Calculated properties

vdW-DF-C09 predicts that Zn substituting for Ga in Ga2S2Te (space group I41md) (1 in 12) (remark: doubtful: it includes the strain energy of another functional's geometry) has a substitutional energy of 1.1 eV. DFT-PBE gives P substituting for Si (next to 4 Ge) in Ge2Si3 (space group C2/m) (1 in 18) (remark: doubtful: it includes the strain energy of another functional's geometry) a substitutional energy of 0.4 eV. DFT (LDA) gives Ca_Sr in cubic strontium (space group Fm-3m) (1 in 27) (remark: doubtful: it includes the strain energy of another functional's geometry) a substitutional energy of 0.1 eV. PET-OMat-S+D3(BJ) (machine-learned potential) predicts that Se substituting for I in CsICl2 (space group R-3m) (1 in 8) has a substitutional energy of 1.6 eV. DFT-PBE predicts that Zn_Al (site 1 of 2) in trigonal Al5InN6 (space group P31m) (1 in 15) has a substitutional energy of 4.4 eV. DFT (r2SCAN) predicts that Zr_Ti (site 3 of 3) in orthorhombic Si4Ti3V (space group Pmmm) (1 in 12) (remark: doubtful: it includes the strain energy of another functional's geometry) has a substitutional energy of 0.3 eV. DFT-PBEsol predicts that Ga_Al (6-fold site) in tetragonal Al3S4 (space group I41/amd) (1 in 12) has a substitutional energy of 0.6 eV. PET-OMat-S (machine-learned potential) predicts that As substituting for Te in a sheet of Sb2Se2Te (1 in 7) has a substitutional energy of 0.8 eV. MACE-MPA-0 (machine-learned potential) gives Li_Pb (site 6 of 6) in trigonal Pb6SSe3Te2 (space group P3m1) (1 in 18) a substitutional energy of -0.6 eV. PBE+D3 gives As_Bi (site 6 of 6) in triclinic ordered Ga0.5Al0.5Bi (space group P1) (1 in 12) (remark: doubtful: it includes the strain energy of another functional's geometry) a substitutional energy of -0.7 eV. PBE+D3 gives Sb_Te in hexagonal ordered GaTe0.5Se0.5 (space group P-6m2) (1 in 8) (remark: doubtful: it includes the strain energy of another functional's geometry) a substitutional energy of 1.4 eV. DFT (r2SCAN) gives As_S (site 1 of 2) in triclinic Ge6S2SeTe3 (space group P1) (1 in 4) (remark: doubtful: it includes the strain energy of another functional's geometry) a substitutional energy of 0.7 eV. PET-OMAD-S (machine-learned potential) predicts that Zn_Ga (site 2 of 2) in monoclinic ordered Ga0.4Al0.6As (space group Cm) (1 in 6) has a substitutional energy of 0.7 eV. PBE+D3 predicts that N substituting for S (site 1 of 2) in Sn2S3Te (space group Ima2) (1 in 12) (remark: doubtful: it includes the strain energy of another functional's geometry) has a substitutional energy of 2.2 eV. PET-OMat-S (machine-learned potential) predicts that S_N (next to 1 In, 3 Sc and 2 Y) in tetragonal InN4Sc2Y (space group I-4m2) (1 in 16) has a substitutional energy of 0.9 eV. DFT-PBEsol gives Mg_Zn in kesterite CZTS (1 in 4) a substitutional energy of -1.1 eV.